When an O atom (bonded to 4 Zn; 3.35 Å from the defect) at an O vacancy (charge +2; the missing O was bonded to 1 Ga and 2 Zn; nearest metals Ga at 1.8 Å, Zn at 2.1 Å, Zn at 2.5 Å, Zn at 3.2 Å and Zn at 3.6 Å) in a-Ga-Zn-O (cation ratio Ga:Zn = 1:5) is calculated with LAK on r2SCAN geometries (remark: such values missed their lab check; a learned potential made the glass), the quadrupole coupling C_Q of ¹⁷O is 2.49 MHz. We ran HSE06 on r2SCAN geometries on an O atom (bonded to 3 In and 1 Zn at 2.00 to 2.28 Å) in amorphous oxide with a metal composition of In:Ga:Zn = 3:1:1 (defect-free, quenched sample 5) (remark: such values missed their lab check; a learned potential made the glass) and found that its quadrupole coupling C_Q of ¹⁷O is -1.60 MHz. We ran HSE06 on r2SCAN geometries on an O atom (bonded to 2 In and 1 Ga; 2.53 Å from the defect) at an O vacancy holding one H (charge -1; as H on metal; the missing O was bonded to 2 In and 2 Ga; nearest metals In at 1.9 Å, Ga at 2.1 Å, In at 2.2 Å, Ga at 2.3 Å and Ga at 3.4 Å) in amorphous In-Ga oxide (In:Ga = 2:1) (remark: such values missed their lab check; a learned potential made the glass; it may ionize in a larger cell; metals trap two of the electrons, and in HSE06 such forms are almost never as stable as charge +1; includes a lasting rearrangement of the glass) and found that its quadrupole coupling C_Q of ¹⁷O is 5.36 MHz. When an O atom (bonded to 1 In and 2 Ga; 2.54 Å from the defect) at an O vacancy holding one H (charge -1; as H on metal; the missing O was bonded to 1 In and 3 Ga; nearest metals Ga at 1.8 Å, Ga at 2.0 Å, In at 2.5 Å, Ga at 2.5 Å and Ga at 3.1 Å) in amorphous oxide with a metal composition of In:Ga:Zn = 1:4:1 is calculated with DFT (r2SCAN) (remark: such values missed their lab check; a learned potential made the glass; metals trap two of the electrons, and in HSE06 such forms are almost never as stable as charge +1), the quadrupole coupling C_Q of ¹⁷O is 5.80 MHz and the field-gradient asymmetry η is 0.29.